{"formula": "Sc-Pd compound ScPd₈", "sg": "I4/mmm", "xc": "PBEsol", "compression modulus [GPa]": 187}
{"formula": "C₁₁H₁₅CuCl₂N₂O₂", "sg": "P1", "case": "at 4 GPa", "xc": "r2SCAN+D3(BJ)", "computed direct band gap [eV]": 0.722}
{"formula": "Ti₆Si₂BC", "sg": "C2/m", "case": "+1% biaxial strain in the (001) plane", "xc": "r2SCAN", "density of states N(E) averaged over approximately EF ± 0.2 eV [states/eV per atom]": 0.621, "energy relative to the unstrained structure [meV atom⁻¹]": 2.505, "average in-plane normal stress (+ tensile, − compressive) [GPa]": 2.928}
{"formula": "ordered Al₀.₇₅Ga₀.₂₅O", "sg": "C2", "case": "+1% biaxial strain in the (001) plane", "xc": "r2SCAN", "reciprocal of the direction-averaged inverse hole effective mass [m_e]": 1.232, "median photon energy hν for optical transitions [eV]": 7.327, "energy relative to the unstrained structure [meV atom⁻¹]": 2.353, "average in-plane normal stress (+ tensile, − compressive) [GPa]": 3.139}